Computed values

| Compound | System | Functional | Remark | Stable charge with the Fermi level at the VBM of Si [e] | Stable charge with the Fermi level at the CBM of Si [e] |
|---|---|---|---|---|---|
| interstitial boron close to the interface of SiO$_2$ with the (001) face of silicon (model 2) | 0.6 Å into the Si from interface 1, bonded to 2 O + 1 Si at charge +1, bonded to 2 O + 1 Si at charge -1 | HSE06 | one site in one model; shallow levels aren't counted; includes a wider rearrangement of the stack | 1 | 0.00 |